DFT results

crystal  symmetry  case  theory  ¹¹⁵In nuclear quadrupole coupling constant [MHz]  integrated spin magnetization in the atom's Voronoi volume [electrons]
bixbyite In2O3  Ia-3  interstitial F, charge 0, spin 1/2, about C1 symmetry, nucleus: In with 6 O at 2.16 to 2.26 Å and 1 F at 2.17 Å, 2.17 Å from the atom with the most spin  PBEsol on HSE06 geometries  -107  -0.003